Simulation summary

We ran hybrid DFT (HSE06) on Mo2Re2S3Te5 in P3m1, no. 156 (at 1.5 GPa) and found that its calculated electronic band gap is 0.0 eV. We ran DFT (PBEsol) on NaInAs in C2/m, no. 12 (+0.5% biaxial strain in the (001) plane) and found that its maximum distance from In to its first-shell neighbors is 2.871 Å and its lattice strain Δd/d_0 of the (001) planes is -0.705 %. We ran rigid-ion Morse (force field) on anatase-type ZrO2 and found that its relative energy vs. the P3121 polymorph is -752.3 meV per atom. We ran OFR2 on CsNaCd2Sb2 in P-3m1 (-3% uniaxial strain along [1-100]) and found that its DOS within ~0.2 eV of E_F is 0.033 states/eV per atom. When HfIrAu in Cmcm, no. 63 is calculated with OFR2, the formation energy from the elements is -0.7 eV atom⁻¹. When fluorite-type NpH2 (+2.4% biaxial strain in the (001) plane) is calculated with hybrid DFT (HSE06) (remark: not the ground state; doubtful: the cells may be in different spin or electronic states, so their differences needn't come from the stated change), the energy relative to the unstrained structure is -4.614 meV per atom and the half-trace of the in-plane stress tensor (compression negative) is 0.851 GPa. We ran PET-OMat-S (machine-learned potential) on Nb4Al2CN in P-31m, no. 162 and found that its formation energy from the elements is -0.6 eV atom⁻¹. We ran DFT (r2SCAN) on Ti6ZnBi2 in P-62m, no. 189 and found that its density is 7.538 g/cm^3, its mean nearest-neighbour distance is 2.683 Å, its unit-cell edge length a is 7.255 Å, its lattice parameter c is 3.724 Å and its mean distance between the Ti site and its first-shell neighbors is 2.999 Å. When Rb2GeBr2I2 in I4/mmm is calculated with DFT (PBEsol), the Debye temperature from elastic constants is 129.4 K. In the lab, unstrained Cu2ZnSiTe4 (stannite, I-42m) shows a band gap of 1.47 eV (300 K, direct). We ran hybrid DFT (HSE06) on stannite-type Cu2ZnSiTe4 (+1.6% biaxial strain in the (001) plane) and found that its calculated minimum direct energy gap is 1.085 eV. When LiCrTe2 in P-3m1, no. 164 is calculated with DFT (PBEsol) (remark: without LO-TO splitting), the top zone-centre optical mode is 275 cm-1. When V3WSi2C6 in P3m1, no. 156 (P3m1 order with 33% unlike pairs) is calculated with rMS-RPBEl (remark: doubtful: it includes the strain energy of another functional's geometry), the E_rel (reference: P3m1 ordering, 0% unlike pairs) is -14.57 meV per atom. We ran DFT (PBEsol) on Hg3Be5S7Se in P3m1 and found that its calculated minimum direct energy gap is 0.353 eV. We ran HSEsol on D022 VAl3 (+1% biaxial strain in the (110) plane) and found that its DOS within ~0.2 eV of E_F is 0.124 states/eV per atom. We ran PBE0 on HfZrPtS3Se3 in Cm and found that its calculated electronic band gap is 1.9 eV. We ran DFT (r2SCAN) on Y5PAs4 in Immm, no. 71 and found that its density is 5.290 g/cm^3, its mean nearest-neighbour distance is 2.886 Å, its unit-cell edge length a is 4.097 Å, its b is 5.797 Å, its lattice parameter c is 20.49 Å and its average Y-site bond length (6 nearest neighbors) is 2.898 Å.